DFT results

U2Ni3Al (space group P63/mmc) by PBEsol → magnetic moment per atom 0.3 Bohr magnetons per atom
WO3 (space group P-421m), +1.5% shear strain between [110] and [001] by CHGNet 0.3.0 (machine-learned potential) → E_strained − E_unstrained 0.491 meV atom⁻¹, τ_shear 0.720 GPa
FeMn5 (space group P4/mmm) by SevenNet-l3i5 (machine-learned potential) → K0 259 GPa
TaVAl6 (space group Cmmm, No. 65) by r²SCAN → density of states N(E) averaged over approximately EF ± 0.4 eV 0.198 states/eV per atom
FeCo9Ni2 (space group P3m1) by HSE06 → magnetic moment per atom 1.9 Bohr magnetons per atom
CdZn3O4 (space group P-4m2, No. 115) by MACE-MPA-0 (machine-learned potential) → Hill-averaged shear modulus GH 32.33 GPa, Young's modulus E in the Hill approximation 88.67 GPa, elastic stiffness c11 176.4 GPa, elastic stiffness c12 63.81 GPa, elastic stiffness c13 103.2 GPa, elastic stiffness c33 139.5 GPa
Ag2NiAl3 (space group P3m1) by MACE-MPA-0 (machine-learned potential) → Hill-averaged shear modulus GH 29.41 GPa, Young's modulus E in the Hill approximation 79.54 GPa, elastic stiffness c11 127.3 GPa, elastic stiffness c12 71.30 GPa, elastic stiffness c13 63.85 GPa, elastic stiffness c33 156.5 GPa
YCoGa5 (space group P4/mmm, No. 123), at the lattice parameters of UCoGa5 by HSE06 → density of states N(E) averaged over approximately EF ± 0.2 eV 0.232 states/eV per atom
Mo2Ru3 (space group P3m1), +1.5% uniaxial strain along [0001] by r²SCAN → cell length a 2.735 Å, cell length c 22.42 Å, density 11.32 g cm⁻³, average nearest-neighbor distance 2.700 Å, minimum first-shell distance around Mo 2.697 Å, maximum distance from Mo to its first-shell neighbors 2.981 Å
MgTaCoAu (space group P4mm, No. 99) by r²SCAN → computed energy gap 0.0 eV
Fe7Ir (space group P4/mmm) by HSE12 → magnetic moment per atom 2.7 Bohr magnetons per atom
Rb2LaBiS4 (space group P2/m) by optB86b-vdW → computed minimum direct band gap 2.171 eV
Y2Ni2Zn (space group Immm, No. 71) by r²SCAN+rVV10 → mean atomic volume 18 Å³ per atom
In3Ga4AlAs8 (space group Pm), +2% biaxial strain in the (010) plane, other dimensions held by OFR2 → E_strained − E_unstrained 7.935 meV atom⁻¹, half-trace of the in-plane stress tensor (compression negative) 2.806 GPa
MgSc2Fe (space group P4/mmm, No. 123), +2% biaxial strain in (001), no Poisson relaxation by HSE06 (remark: without LO-TO splitting) → top zone-centre optical mode 290 cm^-1
Ta2Mo3C2N3 (space group P3m1, No. 156) by RPA@r²SCAN → ΔHf -0.6 eV per atom